Crystal, System, Functional, Remark, Result
the reaction CH2CHCHCH* → CHCHCHCH* + H* on Al-terminated Ni2Al3(10-11), -, RPBE//rev-vdW-DF2, -, activation energy (Ea) relative to the adsorbed reactant state 1.31 eV
the reaction Ru(EtCp)2* → Ru(cyclo[C(CHCH3)CHCHCHCH])(EtCp)* + H* on Al-terminated RuAl(100) precovered with 1.2 (EtCp) per nm², 1.61 nm² cell, RPBE//rev-vdW-DF2, "the layer rearranges into a higher form than its reference, and a lower one may exist; the search may have missed a lower arrangement of the layer; the reactant is unbound in this method, so this means little", activation energy (Ea) relative to the adsorbed reactant state 1.87 eV
dissociation of adsorbed HCOOH into adsorbed COOH and H on O-precovered Ru(0001) (9.8 O atoms per nm²), in-plane cell area 1.02 nm², optB88-vdW//rev-vdW-DF2, "the same calculation in rev-vdW-DF2 missed its lab check on clean surfaces' barriers; the barrier may be too high, as the path starts above the reactants' lowest state", "activation energy (Ea) relative to the adsorbed reactant state 1.15 eV; activation barrier for the back reaction starting from separately adsorbed products 0.86 eV; TS energy shift, covered minus clean surface, gas-referenced 0.70 eV"
Cl elimination from adsorbed SiCl4 to adsorbed SiCl3 on Si-terminated PtSi(011) (lattice axes b < a < c) carrying 17.7 Pt/nm², in-plane cell area 1.58 nm², rev-vdW-DF2, this method missed its lab check on clean surfaces' barriers; the saddle is mainly another motion than the bond's breaking, activation energy (Ea) relative to the adsorbed reactant state 0.21 eV; transition-state energy referenced to the vapor-phase reactant -0.41 eV